Simulation summary

Crystal  Case  Theory  Remark  dNN(Ir–Se) at q = -2 [Å]  Ir off-site displacement, q = -2 [Å]
2H-molybdenum(IV) selenide  Ir substitutional on Mo  DD-RSH-CAM  this charge state isn't settled  2.40  0.67